DFT results

We ran HSE06 on r2SCAN+rVV10 geometries on an isolated slab with 2 metal-atom layers built from bulk P21/c HfO2 in the (111) orientation (before adsorption) (remark: this method missed its lab check; the k-mesh can miss a band edge) and found that its ionisation energy from the bulk band edge (mean of both faces) is 8.05 eV.

When orthorhombic hafnium monosilicide (space group Pnma) (Hf excess of 0.2 at.%) is calculated with PBEsol + transition-state theory with r2SCAN vibrations (remark: the same calculation in r2SCAN missed its lab check on diffusion in compounds; a lower path may exist), the local Arrhenius slope at 300 °C, as an activation energy, of the net-transport (not tracer) diffusivity of Si in the a direction is 3.54 eV, the log₁₀(Da / cm² s⁻¹) for net Si transport at 100 °C (non-tracer) is -50.3, the log₁₀(Da / cm² s⁻¹) for net Si transport at 300 °C (non-tracer) is -33.6 and the log₁₀(Da / cm² s⁻¹) for net Si transport at 400 °C (non-tracer) is -29.0.

When the reaction [Ru(H2O)6]³⁺ + NH3 ⇌ [Ru(NH3)(H2O)5]³⁺ + H2O in aqueous solution is calculated with LC-ωPBE-D3(BJ)/SMD//B3LYP-D4 with no outer waters (remark: the same calculation in ωB97M-V/SMD missed its lab check; the method's mean absolute error on like measurements is 8.8 log units), the log10 K_assoc at T = 25 °C is 13.3.

When a two-atom system of uncharged Ar and Rh in free space (most stable electronic state found within the spin-unrestricted approach) is calculated with scalar-relativistic ωB97M-V (remark: unlike r2SCAN's), the number of unpaired electrons (nα − nβ) at r = 0.25 Å is 1, the number of unpaired electrons (nα − nβ) at r = 2.6 Å is 1, the number of unpaired electrons (nα − nβ) at r = 2.8 Å is 1 and the number of unpaired electrons (nα − nβ) at r = 3 Å is 1.

We ran PBEsol ΔSCF on r2SCAN+rVV10 geometries on a Co atom (bonded to 7 C, and to Rh of the surface) of intact adsorbed CoCp(CO)2 on Rh(111) (clean surface) (at a coverage of 1.01/nm²) (remark: not checked against measurements; at best metastable, as a reacted form is lower; less sure for a transition metal in a compound) and found that its core-level Co 2p3/2 binding-energy shift (relative to Co bonded to 7 C in gaseous CoCp(CO)2, after adding the adsorbate-free surface's work function) is -2.33 eV.

We ran B2GP-PLYP-D3(BJ)//ωB97X-D3(BJ) on cleavage of the SiH3–I bond in gas-phase SiH3I (remark: not checked against measurements) and found that its bond strength (BDE, 0 K) is 3.10 eV.

When the gas-phase dissociative ionization e⁻ + Zn(NEt2) → Zn⁺ + NEt2 + 2 e⁻ is calculated with ωB97M-V//ωB97X-D3(BJ) (remark: not checked against measurements), the minimum energy thermochemically required for the reaction at 0 K is 9.82 eV.

When the reaction Hacac → acac* + H* (by O-H scission; Hacac = acetylacetone (enol)) on bare Cu(111) slab (0.88 nm² supercell, gas pressure 10 Pa) is calculated with transition-state theory on optB88-vdW//r2SCAN+rVV10 (remark: r2SCAN+rVV10 missed its lab check on sticking probabilities), the Arrhenius Ea of the reaction from the adsorbed state at 250 °C is 0.93 eV, the common logarithm of the forward reaction rate coefficient (per second, from the adsorbed state) at 250 °C is 3.8, the log kb (base 10, backward reaction, s⁻¹) at 250 °C is 5.0 and the lg of the reactive collision probability at the surface at 250 °C is -6.9.

When the third transition state in the aqueous cleavage of the Ge-O bond of Ge(OH)2F-OSiH3 (a cluster model of SiGe's oxide) by HF2⁻ (3 further explicit waters, etchant at 1 mol/L, associative path; at this point: H transfer) is calculated with B3LYP-D4/C-PCM, the Ge–O distance to the leaving group is 1.974 angstrom and the magnitude of the imaginary frequency ν‡ is 537 cm-1.

When the reaction H* + H* → H2(g) (recombinative desorption) at neighbouring atoms of two dimers in one row (Si-H and Si-H) on Si(001)-(2×1):H at an in-plane strain of +3.0% (2.51 nm² supercell) is calculated with rev-vdW-DF2//r2SCAN+rVV10 (remark: not checked against measurements), the net reaction energy to the desorbed, separated products is 2.20 eV, the reaction energy, final state = products on the surface before desorption is 2.14 eV and the product desorption energy is 0.07 eV.

We ran HISS on O-deficient site (V_O) with 2 H added, close to the a-Al2O3/a-In3GaZn2O8 interface (0.4 angstroms inside the Al2O3 (amorphous) from interface 1) (remark: one site in one model; one charge is only metastable; the passivant doesn't stay bonded at the defect; the same calculation in HSE06 missed its lab check) and found that its defect level (+4/+3) above EV of a-In3GaZn2O8 is 5.49 eV and its defect level (+4/+2) above EV of a-In3GaZn2O8 is 3.28 eV.

When a Zn atom (neighbours O at 1.89, 1.90 and 1.97 Å; nearest metal In at 2.97 Å; 1.92 Å from the defect) at an O vacancy (charge +1; the missing O was bonded to 3 In and 1 Zn; nearest metals Zn at 1.9 Å, In at 2.0 Å, In at 2.4 Å, In at 2.7 Å and Zn at 3.5 Å) in amorphous phase of In-Ga-Zn-O with 2:1:1 cation stoichiometry is calculated with HSE06 on r2SCAN geometries (remark: not checked against measurements; a learned potential made the glass; the isotropic part lacks core polarization; this form is never the stable one in HSE06), the A_iso(⁶⁷Zn) is 48.9 MHz, the principal value of A(⁶⁷Zn) with the smallest magnitude is 41.4 MHz, the principal value of A(⁶⁷Zn) with the second-largest magnitude is 43.0 MHz and the principal ⁶⁷Zn hyperfine coupling constant of largest magnitude is 62.2 MHz.

We ran r2SCAN ΔSCF on r2SCAN+rVV10 geometries on a surface Ir atom (bonded to 9 Ir, and to Si of the adsorbate; 1.2 Å below the adsorbate-free surface's top heavy atom) beside intact adsorbed SiH2 on Ir(111), with a quarter layer of O in fcc hollows (2×2) (coverage 0.98 per nm²) (remark: its lab check passed, but had no case like this; at best metastable, as a reacted form is lower; a bond of the surface opens) and found that its iridium 4f7/2 electron binding energy below the Fermi level after calibration against a single experimental peak is 60.28 eV, its XPS chemical shift of Ir 4f7/2 from the substrate component is -0.53 eV, its Ir 4f7/2 CLS in the initial-state approximation, relative to the substrate peak is -0.73 eV and its Ir 4f7/2 XPS shift due to final-state effects, measured from the substrate's own peak is 0.20 eV.

We ran rev-vdW-DF2 on Al replacing one Si atom in the outermost atomic layer of the Si-terminated (112) surface of tetragonal WSi2 (remark: this method missed its lab check on pure metals) and found that its substitutional formation energy E_form (Al supplied by solid aluminum, Si removed to solid silicon) is -0.36 eV and its energy change on moving the impurity to this site from an equivalent site 4.4 Å below the surface is -0.53 eV.

When the reaction Si-OH + H2O → Si-OH + H2O of one molecule with one Si-OH bond in a-SiO2 with OH:Si = 1:6 (Si36O75H6 cell) (at one 1.62 Å bond picked for a low product, with the attacked Si bonded to 4 O, and the leaving O to 1 H and 1 Si at an angle of 116° to the bond, in the product) is calculated with r2SCAN+rVV10 (remark: the glass is a bond-switching model), the r(Si_attacked–O_molecule) is 1.59 angstrom.

When a Ga atom (bonded to 4 O at 1.80 to 1.91 Å) in underdense amorphous InGaZnO4 of density 4.75 g/cm³ (pristine structure from quench run 2) is calculated with r2SCAN with semicore states (remark: such values missed their lab check; a learned potential made the glass), the ⁷¹Ga C_Q is -21.7 MHz.

We ran PBEsol (partly with r2SCAN force constants) + T-matrix and Boltzmann transport on Ag on a lattice site (Ag_C) in diamond (carbon) (neutral defect with 3 unpaired electrons, concentration 1 × 10²⁰ cm⁻³) (remark: the same calculation in r2SCAN missed its lab check; leaves out scattering by the defect's spin or reorientation; from a small supercell, whose images affect the defect strongly) and found that its average phonon-defect relaxation rate 1/τ at 4 THz, force-constant change only is 0.33 ns⁻¹, its average phonon-defect relaxation rate 1/τ at 6 THz, force-constant change only is 1.8 ns⁻¹, its average phonon-defect relaxation rate 1/τ at 8 THz, force-constant change only is 7.6 ns⁻¹, its average phonon-defect relaxation rate 1/τ at 12 THz, force-constant change only is 240 ns⁻¹, its average phonon-defect relaxation rate 1/τ at 16 THz, force-constant change only is 130 ns⁻¹ and its average phonon-defect relaxation rate 1/τ at 24 THz, force-constant change only is 95 ns⁻¹.

We ran HSE06 on a Ni atom occupying a Ge lattice site (Ni_Ge) in rutile germania (space group P42/mnm) (ground-state structure at each charge state q) (remark: not checked against measurements) and found that its minimum principal component of the elastic dipole tensor for q = 0 (positive = expansive) is -4.4 eV, its intermediate eigenvalue of the elastic dipole tensor in charge state 0 (positive for lattice expansion) is -3.0 eV and its largest principal value of the elastic dipole tensor in charge state 0 (positive for lattice expansion) is -2.4 eV.

We ran r2SCAN on a Zn atom occupying a Si lattice site (Zn_Si) in hexagonal tantalum disilicide (space group P6222) (rich limits from the elemental reference phases or the onset of spontaneous vacancy formation, neglecting secondary compound phases) (remark: not checked against measurements) and found that its E_sol(Zn), Ta-rich, μ_Zn = E_bulk(Zn) is -0.07 eV and its E_sol(Zn), Si-rich, μ_Zn = E_bulk(Zn) is 0.62 eV.

We ran r2SCAN+rVV10 on the reaction Cl* + H* → HCl(g) (recombinative desorption) at neighbouring atoms of two dimers in one row (Si-Cl and Si-H) on Si (001) (2x1, otherwise H-covered, dimer partner of first atom: 1 As) (As with no H attached, in-plane cell area 2.36 nm2) (remark: not checked against measurements) and found that its net reaction energy to the desorbed, separated products is 3.21 eV.

When the reaction HfCp(NMe2)3 → Hf(C5H5)(NMe2)2* + NMe2* (HfCp(NMe2)3 = (cyclopentadienyl)tris(dimethylamido)hafnium) at a full inhibitor layer of butylphosphonic acid (bound by BuPO3H2 → PC4H10O3* + ½ H2; 5.4 per nm²), less one molecule per cell, on bare W(110) slab (1.48 nm² supercell, gas pressure 10 Pa) is calculated with transition-state theory on optB88-vdW//r2SCAN+rVV10 (remark: not checked against measurements; a surface atom is drawn up, over an unknown barrier; from a constrained structure, not a true saddle; the inhibitors move aside, over an unknown barrier; the reference layer relaxed to a lower form; with estimated vibrations), the common logarithm of the forward reaction rate coefficient (per second, from the adsorbed state) at 250 °C is -81.0.

When Mg_W substitutional defect in amorphous W2C (average over sites) is calculated with r2SCAN (remark: not checked against measurements; a learned potential made the glass; only 2 sites gave a value; sites were chosen for an easy hop of the host's atom), the binding energy to a neighboring W vacancy (positive = attractive) is -0.10 eV.

When the dissociation of gaseous OsCl into Os and Cl atoms is calculated with PBE0-D3(BJ)//ωB97X-D3(BJ) (remark: not checked against measurements; includes a large, rough spin-orbit shift), the bond strength (BDE, 0 K) is 3.73 eV.

When a free-standing (100) film of 2 cation layers cut from monoclinic (P21/c) Hf0.5Zr0.5O2 (Hf and Zr in alternate planes, bare) is calculated with HSE06 on r2SCAN+rVV10 geometries (remark: this method missed its lab check; the k-mesh can miss a band edge), the ionisation energy from the bulk band edge (mean of both faces) is 8.33 eV.